When ClHK2S [P21/m, #11] is calculated with vdW-DF3-opt1, the formation energy from the elements is -1.39 eV per atom.
When Al2CuNi4Zn [Cmmm, #65] is calculated with GGA-PBEsol, the formation energy from the elements is -0.44 eV per atom.
When AlV4Zn5 [P1, #1] is calculated with PET-OMat-S (machine-learned potential), the formation energy from the elements is 0.00 eV per atom.
When NbRu2Ti [Fm-3m, #225] is calculated with PET-OMAD-S (machine-learned potential), the formation energy from the elements is -0.46 eV per atom.